{"formula": "MoTa2W3", "sg": "P2/m", "xc": "AM05", "density of electronic states g(E) within roughly 0.2 eV on either side of the Fermi level [states/eV per atom]": 0.476}
{"formula": "Al3Pd2RuZr3", "sg": "P-62m", "xc": "LDA", "density of electronic states g(E) within roughly 0.2 eV on either side of the Fermi level [states/eV per atom]": 0.803}